Task: estimate the LDA result for ordered Sn0.25Ge0.75 (R-3m).
Answer: D(E) averaged from about 0.2 eV below to about 0.2 eV above E_F 0.034 states/eV per atom

Q: What does HSE06 give for RuSn2 (I4/mcm)?
A: The D(E) averaged from about 0.2 eV below to about 0.2 eV above E_F is 0.468 states/eV per atom.

Task: estimate the PBEsol result for ZnRh3 intermetallic (I4/mmm).
Answer: D(E) averaged from about 0.2 eV below to about 0.2 eV above E_F 0.716 states/eV per atom, average electron speed at the Fermi level 3.446 10⁵ m/s, direction-averaged Drude plasma frequency 4.515 eV, ab-plane unscreened plasma frequency 5.051 eV, intraband plasma energy for polarisation parallel to the c axis 3.183 eV and ρ_0λ averaged over transport directions 10.62 10⁻¹⁶ Ω m²

Task: estimate the MS-B86bl result for copper tungsten arsenide (Cu3WAs2) (P-4m2) (lattice fixed to that of CrCu3As2).
Answer: D(E) averaged from about 0.2 eV below to about 0.2 eV above E_F 0.284 states/eV per atom

Task: estimate the vdW-DF-cx result for yttrium platinum boride (YPt6B2) (P6/mmm) (lattice fixed to that of CaPt6B2).
Answer: D(E) averaged from about 0.2 eV below to about 0.2 eV above E_F 0.279 states/eV per atom

Task: estimate the r2SCAN+SOC result for vanadium aluminum germanide (V6AlGe) (Pm-3).
Answer: D(E) averaged from about 0.2 eV below to about 0.2 eV above E_F 1.198 states/eV per atom, maximum site-projected spin moment 0.348 Bohr magnetons and maximum on-site orbital magnetic moment (absolute value) 0.006 Bohr magnetons

Task: estimate the HISS result for CoCuAl (I4mm) (-3.6% uniaxial strain along [110], other dimensions held).
Answer: D(E) averaged from about 0.2 eV below to about 0.2 eV above E_F 0.254 states/eV per atom and average electron speed at the Fermi level 7.989 10⁵ m/s

Task: estimate the r2SCAN+SOC result for Rh3Cd intermetallic (P63/mmc) (remark: doubtful).
Answer: D(E) averaged from about 0.2 eV below to about 0.2 eV above E_F 1.170 states/eV per atom

Task: estimate the PBEsol result for W4Cu3 intermetallic (P6/mmm).
Answer: D(E) averaged from about 0.2 eV below to about 0.2 eV above E_F 0.816 states/eV per atom, G_H 65.80 GPa, Hill-averaged Young's modulus 182.6 GPa, single-crystal elastic constant C11 365.1 GPa, single-crystal elastic constant C12 279.4 GPa and single-crystal elastic constant C13 160.4 GPa

Q: What does r2SCAN+D4 give for In4NAs3 (R3m)?
A: The D(E) averaged from about 0.2 eV below to about 0.2 eV above E_F is 0.079 states/eV per atom.

Task: estimate the LDA result for SrCaRh2Zn (Imm2).
Answer: D(E) averaged from about 0.2 eV below to about 0.2 eV above E_F 0.581 states/eV per atom

Q: What does MS0 give for VRuPt2 intermetallic (P4/mmm) (lattice fixed to that of VFePt2)?
A: The D(E) averaged from about 0.2 eV below to about 0.2 eV above E_F is 0.920 states/eV per atom and the average electron speed at the Fermi level is 3.268 10⁵ m/s.

Q: What does PBEsol give for SrCaNi2Zn intermetallic (Imm2) (lattice fixed to that of SrCaPd2Zn)?
A: The D(E) averaged from about 0.2 eV below to about 0.2 eV above E_F is 0.558 states/eV per atom.

Task: estimate the WC result for scandium carbide (Sc2C) (I41/amd).
Answer: D(E) averaged from about 0.2 eV below to about 0.2 eV above E_F 0.786 states/eV per atom

Q: What does optB86b-vdW give for MgZrGa6 intermetallic (P4/mmm)?
A: The D(E) averaged from about 0.2 eV below to about 0.2 eV above E_F is 0.361 states/eV per atom.

Task: estimate the AM05 result for BaMgAg2In (I-4m2).
Answer: D(E) averaged from about 0.2 eV below to about 0.2 eV above E_F 0.583 states/eV per atom